DFT results

* MoTaN [#129]: WC D(E) averaged from about 0.4 eV below to about 0.4 eV above EF 0.243 states/eV per atom
* AuPt₂Fe(110) surface [#123], thickness t = 7.8 Å: PBEsol+DMFT calculated energy band gap 0.00 eV
* LaAuZn2Ge [I4mm]: TM (remark: doubtful: it includes the strain energy of another functional's geometry) E_form -0.58 eV/atom
* Ca3Ni4In4 [I-43m]: r2SCAN D(E) averaged from about 0.4 eV below to about 0.4 eV above EF 0.577 states/eV per atom
* Ga₂InAg [#123]: r²SCAN+D3(BJ) D(E) averaged from about 0.4 eV below to about 0.4 eV above EF 0.349 states/eV per atom
* PdCs₂H₂ [#58], neutral Va_Cs defect, vs. pure elements, 30 atoms/cell: PBEsol formation energy 2.51 eV
* Zn₂CdMgO₄ [#82], neutral Va_Mg defect, vs. pure elements, 32 atoms/cell: r²SCAN+rVV10 (remark: doubtful: it includes the strain energy of another functional's geometry) formation energy 8.58 eV
* Nb₂Cr₂C₃Si [#156]: mBEEF D(E) averaged from about 0.4 eV below to about 0.4 eV above EF 0.393 states/eV per atom, spin polarisation near the Fermi level 21.28 %, maximum local spin moment 2.446 μ_B
* RhIr(001) surface [#59], thickness t = 10.8 Å: MS0 D(E) averaged from about 0.2 eV below to about 0.2 eV above EF 1.250 states/eV per atom
* tetragonal zircon VBiO₄ [#141], Ag_V defect, 1 out of 6: PBEsol (remark: doubtful: the moment doesn't fit the electron count, so bands are partly filled on this k-mesh) total spin magnetic moment of the cell 1.111 μ_B, maximum local spin moment 0.263 μ_B
* Ni₄MnSc [#216], Cu_Ni defect, 1 out of 16: PBEsol D(E) averaged from about 0.4 eV below to about 0.4 eV above EF 0.840 states/eV per atom, spin polarisation near the Fermi level -31.29 %, total spin magnetic moment of the cell 20.39 μ_B, maximum local spin moment 3.791 μ_B
* orthorhombic perovskite NbKO₃, Mo_Nb defect, 1 out of 6: r2SCAN ΔE_sub 3.20 eV
* Fe₂Cs₂IBr₅ [#8]: SCAN+rVV10 (remark: doubtful: it includes the strain energy of another functional's geometry) E_form -1.37 eV/atom
* WTa₂B₂(100) surface [#127], thickness t = 18.2 Å: r2SCAN mean nearest-neighbor separation 2.197 Å, separation of the film's two opposite outermost atomic planes 17.07 Å, minimum atomic pair distance r_min 1.806 Å
* ordered Hg₀.₅Zn₀.₅Te [#3], Ag_Hg defect (site 1 of 2), 1 out of 6: HSE06 calculated widest gap in the density of states around EF 1.005 eV, calculated HOMO-LUMO energy gap ΔEHL 0.000 eV
* Sr3Cr2O8 [C2]: HSE06 calculated energy band gap 2.28 eV